Formula & Space group & Theory & V/N [Å^3/atom] \\
\hline
KAcS2 & R-3m & r2SCAN & 31.3 \\
LiTlSe & P4/nmm & r2SCAN & 24.4 \\
SrGaGe & P-6m2 & r2SCAN & 24.8 \\
Cl₅CsLi₄ & Amm2, orthorhombic & r2SCAN & 23.4 \\